Computed values

HSE06 on r2SCAN+rVV10 geometries predicts that a free-standing (011) slab of monoclinic (P21/c) HfO2 with 8 cation layers (at +3% biaxial strain, bare) (remark: not checked against measurements) has an E_surf (mean of both faces, relative to the equally strained crystal) of 1.5 J/m², an energy above the unstrained bulk P21/c phase of 502.8 meV per cation, an E_bulk(parent crystal, same strain) − E_bulk(monoclinic P21/c, unstrained) of 50.7 meV per cation and an absolute difference in E_vac between the top and bottom surfaces of 0.00 eV. PBEsol on r2SCAN+rVV10 geometries predicts that a free-standing Hf0.5Zr0.5O2 slab (parent phase: polar orthorhombic Pca21, orientation: (011), cation layers: 6) (polar axis c, Hf and Zr in alternate planes, with 1 × (OH⁻ added on the positive face and H⁺ added on the negative face) per 37 Å² cell) (remark: not checked against measurements) has an E_surf (mean of both faces, relative to the crystal and free H2O at 0 K) of 1.1 J/m², an E_rel w.r.t. monoclinic P21/c bulk and H2O(g) at 0 K of 488.3 meV per cation, an E(parent bulk) − E(monoclinic P21/c bulk) of 55.2 meV per cation and a H2O uptake energy of the bare film, normalised to the number of charge pairs placed on its faces (negative if favourable) of -2.994 eV. one-shot HSE06 on r2SCAN+rVV10 orbitals and geometries predicts that a free-standing (001) film of 6 cation layers cut from polar orthorhombic (Pca21) ZrO2 (polar axis c, at +1.5% biaxial strain, with 1 × (OH⁻ added on the positive face and H⁺ added on the negative face) per 27 Å² cell) (remark: not checked against measurements) has an E_surf (mean of both faces, relative to the equally strained crystal and free H2O at 0 K) of 1.2 J/m², an energy relative to the bulk monoclinic (P21/c) phase without strain and free H2O at 0 K of 419.5 meV per cation and an E_bulk(parent crystal, same strain) − E_bulk(monoclinic P21/c, unstrained) of 86.5 meV per cation.